DFT results

formula	space group	case	method	average isomer shift relative to InSb [mm/s]
Ca₃Au₈Sb₃	No. 12	121Sb Mössbauer effect	r²SCAN	-0.10
La3Pd2Sb4	C2/m	121Sb Mössbauer spectrum	r2SCAN+rVV10	0.62
Ba₃Zn₂Sb₄	No. 12	121Sb Mössbauer effect	r2SCAN+rVV10	0.01
La₂Ni₄InSb₃	No. 115	121Sb Mössbauer effect	r²SCAN	2.04
Sc₅Sb₂	No. 63	121Sb Mössbauer effect	r²SCAN	2.03
Ca₂La₄Sb₃N₂	No. 139	121Sb Mössbauer effect	r2SCAN+rVV10	1.45
Ca₃Pt₂Sb₃	No. 63	121Sb Mössbauer effect	r²SCAN	1.03
SrPt₄Sb₆	No. 15	121Sb Mössbauer effect	r²SCAN	0.22